Simulation summary

[r2SCAN meta-GGA] SnNa4O3 in Cc: stiffness coefficient c46 = -0.3 GPa
[r2SCAN meta-GGA] Cu2ZrP2 in P-3m1: volume per atom = 15 Å3/atom
[HSE06+SOC] CdAsP in I212121: electrical conductivity per relaxation time σ/τ of the undoped material at 600 K = 8e-05 ×10¹⁸ per Ω m s, electrical conductivity per relaxation time σ/τ of the undoped material at 900 K = 0.0067 ×10¹⁸ per Ω m s
[r²SCAN+U] TiMn2CoO6 in R3: max. phonon frequency = 676 cm⁻¹, maximum longitudinal phonon frequency at the Gamma point = 670 cm⁻¹, phonon band centre = 362 cm⁻¹, Debye temperature ΘD based on the mean phonon frequency ⟨ω⟩ = 694 K, widest phononic band gap = 25 cm⁻¹, zero-point vibrational energy (ZPVE) = 67.2 meV/atom
[r2SCAN meta-GGA] NaMgAs in P4/nmm: static εr = 16
[HSE06+SOC] anorthite (CAS2) in P-1, conduction-band electrons: (PF/τ)_max (300 K) = 2.9 ×10¹⁰ W/(m K² s), (PF/τ)_max (600 K) = 7.9 ×10¹⁰ W/(m K² s), (PF/τ)_max (900 K) = 15 ×10¹⁰ W/(m K² s)
[r²SCAN+U] trisodium hexafluoromanganate in P21/c: nearest-neighbour bond length d(Mn–F) = 1.86 angstrom, nearest-neighbour bond length d(Na–F) = 2.23 angstrom
[r²SCAN+rVV10] americium(III) oxybromide in P4/nmm: modulus of the Am atomic spin moment with SO coupling = 5.24 μB, total ms (with SOC) = 5.84 μB per formula unit
[r²SCAN+rVV10 and r²SCAN] orthorhombic silicon(IV) selenide in Ibam: average LO phonon energy = 53 meV
[r2SCAN meta-GGA] L12 Ni3Pt in Pm-3m: scattering efficiency of the strongest Raman-active phonon = 0 ×10⁻⁹ per cm per sr, Raman scattering efficiency integrated over the whole spectrum = 0 ×10⁻⁹ per cm per sr
[r2SCAN meta-GGA] RuMg2Er2 in I4/mmm: average frequency weighted by the Er partial VDOS = 100 cm⁻¹, average frequency weighted by the Mg partial VDOS = 179 cm⁻¹, average frequency weighted by the Ru partial VDOS = 140 cm⁻¹
[r²SCAN+SOC] InSbSe in Pm (remark: The undoped crystal's own electrons and holes change the coefficient by 10 μV/K or more up to 10¹⁸ per cm³ at 900 K, and the second set's often at heavier doping and lower temperature too. Those values hang on the gap, and on giving electrons and holes the same relaxation time. r2SCAN usually makes a gap too narrow. HSE06 gives these bands a gap of 1.30 eV): largest principal value of the undoped σ/τ tensor at 600 K = 0.00025 ×10¹⁸ per Ω m s, largest principal value of the undoped σ/τ tensor at 900 K = 0.013 ×10¹⁸ per Ω m s, second-highest principal conductivity over scattering time at 600 K without doping = 0.00020 ×10¹⁸ per Ω m s, second-highest principal conductivity over scattering time at 900 K without doping = 0.010 ×10¹⁸ per Ω m s, undoped electrical conductivity over relaxation time along the third principal axis at 600 K = 0.00011 ×10¹⁸ per Ω m s, undoped electrical conductivity over relaxation time along the third principal axis at 900 K = 0.0060 ×10¹⁸ per Ω m s